{"formula": "purple plague (AuAl2)", "sg": "Fm-3m", "case": "Nb substituting for Au, 1 in 8", "xc": "optB88-vdW", "remark": "doubtful: it includes the strain energy of another functional's geometry", "substitution energy [eV]": 2.62}
{"formula": "Mg2PdAu8", "sg": "C2/m", "case": "(001) surface, 18.6 Å film", "xc": "SOGGA", "calculated band gap [eV]": 0.00}
{"formula": "Zr2Pt2GaBi", "sg": "I-42d", "xc": "PET-OMat-S (machine-learned potential)", "lowest optical phonon frequency at Γ (imaginary shown as negative) [cm^-1]": 81.53}
{"formula": "LaYS2", "sg": "R-3m, no. 166", "case": "(11-20) slab, film thickness 7.9 Å", "xc": "DFT (r2SCAN)", "density of states within about 0.2 eV of the Fermi energy [states/eV per atom]": 0.584}
{"formula": "ZrPd14In", "sg": "P4/mmm, no. 123", "case": "neutral Pd vacancy (site 5 of 5), pure-element reservoirs, 32-atom supercell", "xc": "MACE-MPA-0 (machine-learned potential)", "formation enthalpy [eV]": 1.41}
{"formula": "WMo2SnS8", "sg": "P3m1, no. 156", "xc": "DFT (PBEsol)", "density of states within about 0.4 eV of the Fermi energy [states/eV per atom]": 0.094}
{"formula": "YGe2", "sg": "Fddd, no. 70", "xc": "DFT (PBEsol)", "V/N [Å³ per atom]": 21.1}
{"formula": "Mg12PtIn3", "sg": "P4/mmm, no. 123", "case": "neutral In vacancy (site 1 of 2), pure-element reservoirs, 32-atom supercell", "xc": "DFT (r2SCAN)", "formation enthalpy [eV]": 1.54}